First-principles data

| crystal | system | functional | remark | result |
|---|---|---|---|---|
| low-density a-InGaZnO4 (ρ = 5.53 g/cm³) | O atom (bonded to 2 In and 1 Zn; 2.74 Å from the defect) at interstitial H (charge -1; as a hydroxyl; nearest metals Ga at 2.4 Å, In at 2.6 Å, In at 2.8 Å, Ga at 2.8 Å and In at 2.8 Å) | LAK on r²SCAN geometries | such values missed their lab check; a learned potential made the glass; the structure isn't a minimum in HSE06; metals trap two of the electrons, and in HSE06 such forms are almost never as stable as charge +1; includes a lasting rearrangement of the glass | C_Q(¹⁷O) 4.18 MHz |
| amorphous In-Ga-O with In:Ga = 3:1 | O atom (bonded to 4 In at 2.14 to 2.40 Å), melt-quench model no. 4, without defects | r²SCAN with semicore states | such values missed their lab check; a learned potential made the glass | C_Q(¹⁷O) 3.37 MHz |
| a-In–Ga–Zn–O with cation ratio In:Ga:Zn = 2:2:1 | O atom (bonded to 1 In and 2 Ga; 3.66 Å from the defect) at interstitial H (charge -1; as a hydroxyl; nearest metals Ga at 2.4 Å, Zn at 2.6 Å, Zn at 2.6 Å, In at 2.8 Å and Ga at 2.9 Å) | LAK on r²SCAN geometries | such values missed their lab check; a learned potential made the glass; it may ionize in a larger cell; metals trap two of the electrons, and in HSE06 such forms are almost never as stable as charge +1 | C_Q(¹⁷O) 3.38 MHz |
| a-In–Ga–Zn–O with cation ratio In:Ga:Zn = 1:1:2 | O atom (bonded to 1 In, 1 Ga and 2 Zn; 3.73 Å from the defect) at an O vacancy holding two H (charge 0; as two H on metals; the missing O was bonded to 1 In and 3 Zn; nearest metals Zn at 1.8 Å, In at 2.1 Å, Zn at 2.1 Å, Zn at 2.6 Å and Zn at 3.5 Å) | LAK on r²SCAN geometries | such values missed their lab check; a learned potential made the glass | C_Q(¹⁷O) 3.11 MHz |
| a-In–Ga–Zn–O with cation ratio In:Ga:Zn = 2:1:2 | O atom (bonded to 3 In and 1 Zn; 3.97 Å from the defect) at interstitial H (charge -1; as a hydroxyl; nearest metals Ga at 2.4 Å, Zn at 2.4 Å, Zn at 2.6 Å, Zn at 2.7 Å and Zn at 2.9 Å) | r²SCAN | such values missed their lab check; a learned potential made the glass; metals trap two of the electrons, and in HSE06 such forms are almost never as stable as charge +1; includes a lasting rearrangement of the glass | C_Q(¹⁷O) -2.19 MHz; η (EFG) 0.05 |
| a-In–Ga–Zn–O with cation ratio In:Ga:Zn = 5:1:3 | O atom (bonded to 3 In and 1 Ga at 1.86 to 2.39 Å), melt-quench model no. 2, without defects | r²SCAN with semicore states | such values missed their lab check; a learned potential made the glass; the sign means little, as η is near 1 | C_Q(¹⁷O) -1.76 MHz |
| amorphous In-Ga-O with In:Ga = 1:5 | O atom (bonded to 3 Ga; 2.84 Å from the defect) at an O vacancy holding one H (charge +1; as H on metal; the missing O was bonded to 1 In and 2 Ga; nearest metals Ga at 1.8 Å, In at 2.2 Å, Ga at 2.3 Å, Ga at 3.4 Å and Ga at 3.7 Å) | HSE06 on r²SCAN geometries | such values missed their lab check; a learned potential made the glass | C_Q(¹⁷O) 6.02 MHz |
| am-In2O3 | O atom (bonded to 4 In; 3.54 Å from the defect) at an O vacancy holding one H (charge +1; as H on metal; the missing O was bonded to 4 In; nearest metals In at 1.8 Å, In at 2.6 Å, In at 2.6 Å, In at 3.6 Å and In at 3.6 Å) | r²SCAN | such values missed their lab check; a learned potential made the glass; includes a lasting rearrangement of the glass | C_Q(¹⁷O) -1.93 MHz; η (EFG) 0.61 |
| a-In–Ga–Zn–O with cation ratio In:Ga:Zn = 1:3:2 | O atom (bonded to 2 In and 2 Zn; 3.11 Å from the defect) at interstitial H (charge +1; as a hydroxyl; nearest metals Zn at 2.4 Å, Zn at 2.5 Å, In at 2.6 Å, Ga at 2.6 Å and In at 2.7 Å) | LAK on r²SCAN geometries | such values missed their lab check; a learned potential made the glass | C_Q(¹⁷O) 1.66 MHz |
| am-Ga2O3 | O atom (bonded to 3 Ga at 1.82 to 1.99 Å), melt-quench model no. 2, without defects | r²SCAN | such values missed their lab check; a learned potential made the glass | C_Q(¹⁷O) 5.05 MHz; η (EFG) 0.74 |
| a-In–Ga–Zn–O with cation ratio In:Ga:Zn = 1:3:6 | O atom (bonded to 2 Ga and 2 Zn; 3.25 Å from the defect) at an O vacancy holding two H (charge +2; as one H on metal and a hydroxyl; the missing O was bonded to 1 In, 1 Ga and 2 Zn; nearest metals Ga at 1.9 Å, Zn at 2.0 Å, Zn at 2.2 Å, In at 3.1 Å and Ga at 3.5 Å) | LAK on r²SCAN geometries | such values missed their lab check; a learned potential made the glass | C_Q(¹⁷O) 2.66 MHz |
| a-In–Ga–Zn–O with cation ratio In:Ga:Zn = 2:1:1 | O atom (bonded to 2 In and 1 Ga; 2.76 Å from the defect) at an O vacancy (charge 0; the missing O was bonded to 3 In and 1 Zn; nearest metals Zn at 1.8 Å, In at 1.9 Å, In at 2.1 Å, In at 2.2 Å and In at 3.6 Å) | LAK on r²SCAN geometries | such values missed their lab check; a learned potential made the glass; includes a lasting rearrangement of the glass | C_Q(¹⁷O) 4.06 MHz |
| a-In–Ga–Zn–O with cation ratio In:Ga:Zn = 3:1:2 | O atom (bonded to 1 In and 4 Zn; 2.91 Å from the defect) at an O vacancy holding two H (charge +2; as one H on metal and a hydroxyl; the missing O was bonded to 2 In, 1 Ga and 1 Zn; nearest metals In at 2.0 Å, In at 2.2 Å, Ga at 2.2 Å, Zn at 2.9 Å and Ga at 3.4 Å) | HSE06 on r²SCAN geometries | such values missed their lab check; a learned potential made the glass | C_Q(¹⁷O) 1.61 MHz |
| amorphous In-Ga oxide (In:Ga = 1:1) | O atom (bonded to 2 In and 1 Ga at 1.82 to 2.15 Å) (the higher in coupling of 2 such), defect-free, quenched sample 1 | LAK on r²SCAN geometries | such values missed their lab check; a learned potential made the glass | C_Q(¹⁷O) 5.31 MHz |
| amorphous In-Ga-Zn oxide (In:Ga:Zn = 5:1:6) | O atom (bonded to 2 In and 1 Zn; 3.68 Å from the defect) at an O vacancy holding two H (charge +2; as one H on metal and a hydroxyl; the missing O was bonded to 2 In and 1 Ga; nearest metals Ga at 1.7 Å, In at 2.1 Å, Zn at 3.2 Å, In at 3.3 Å and Zn at 3.4 Å) | LAK on r²SCAN geometries | such values missed their lab check; a learned potential made the glass | C_Q(¹⁷O) 4.17 MHz |
| amorphous In-Ga-Zn oxide (In:Ga:Zn = 4:2:3) | O atom (bonded to 1 In and 2 Ga at 1.84 to 2.33 Å), defect-free, quenched sample 1 | LAK on r²SCAN geometries | such values missed their lab check; a learned potential made the glass | C_Q(¹⁷O) 5.30 MHz |
| amorphous In-Zn oxide (In:Zn = 5:1) | O atom (bonded to 3 In and 1 Zn at 2.08 to 2.26 Å), defect-free, quenched sample 2 | r²SCAN with semicore states | such values missed their lab check; a learned potential made the glass; the sign means little, as η is near 1 | C_Q(¹⁷O) 2.01 MHz |
| a-In–Ga–Zn–O with cation ratio In:Ga:Zn = 3:1:1 | O atom (bonded to 2 In, 1 Ga and 1 Zn at 1.88 to 2.28 Å) (the higher in coupling of 2 such), melt-quench model no. 2, without defects | r²SCAN | such values missed their lab check; a learned potential made the glass | C_Q(¹⁷O) 2.93 MHz; η (EFG) 0.57 |
| a-In–Ga–Zn–O with cation ratio In:Ga:Zn = 2:3:1 | O atom (bonded to 3 Ga; 2.89 Å from the defect) at interstitial H (charge +1; as a hydroxyl; nearest metals Ga at 2.4 Å, Ga at 2.7 Å, In at 2.7 Å, Zn at 2.8 Å and Ga at 2.9 Å) | HSE06 on r²SCAN geometries | such values missed their lab check; a learned potential made the glass | C_Q(¹⁷O) 5.02 MHz |
| a-In–Ga–Zn–O with cation ratio In:Ga:Zn = 3:2:1 | O atom (bonded to 3 In and 1 Zn; 3.88 Å from the defect) at an O vacancy holding one H (charge -1; as H on metal; the missing O was bonded to 2 In and 2 Ga; nearest metals Ga at 2.0 Å, In at 2.1 Å, In at 2.2 Å, Ga at 2.2 Å and In at 3.5 Å) | r²SCAN | such values missed their lab check; a learned potential made the glass; metals trap two of the electrons, and in HSE06 such forms are almost never as stable as charge +1 | C_Q(¹⁷O) 3.82 MHz; η (EFG) 0.72 |